Boltzmann equation in r2SCAN gives tetragonal Ga2TeS2 (I4_1md, tetragonal) a lattice thermal conductivity anisotropy ratio κ_max/κ_min at 300 K (BTE, r2SCAN) of 1.05, a lowest directional κL at 300 K (r2SCAN, phonon BTE) of 4.31 W/m·K, a r2SCAN average phonon linewidth-to-frequency ratio at 300 K of 1.1 % and an average κL at 300 K (BTE, r2SCAN) of 4.38 W/m·K. Boltzmann equation in r2SCAN predicts that cubic Cr4InCuTe8 (F-43m, cubic) (remark: without scattering by electrons or spins; metallic, and in good metals electrons carry most of the heat; the lattice part leaves out scattering by electrons, so may be too high) has a lattice thermal conductivity anisotropy ratio κ_max/κ_min at 300 K (BTE, r2SCAN) of 1.00, a lowest directional κL at 300 K (r2SCAN, phonon BTE) of 5.65 W/m·K and an average lattice thermal conductivity at 300 K (r2SCAN) of 5.6 W/m·K. Boltzmann equation in r2SCAN gives tetragonal ordered In0.5Al0.5Se (I4/mcm, tetragonal) (remark: without scattering by electrons) a lattice thermal conductivity anisotropy ratio κ_max/κ_min at 300 K (BTE, r2SCAN) of 7.17, a lowest directional κL at 300 K (r2SCAN, phonon BTE) of 0.63 W/m·K and an average lattice thermal conductivity at 300 K (r2SCAN) of 1.93 W/m·K. Boltzmann equation in r2SCAN predicts that EuY2O4 (Fd-3m) (remark: without scattering by spins) has a lattice thermal conductivity anisotropy ratio κ_max/κ_min at 300 K (BTE, r2SCAN) of 1.00, a lowest directional κL at 300 K (r2SCAN, phonon BTE) of 14.53 W/m·K, an average κL at 300 K (BTE, r2SCAN) of 14.53 W/m·K and a mean phonon thermal conductivity κph at 300 K and 20 nm grain size calculated with the r2SCAN functional of 4.01 W/m·K.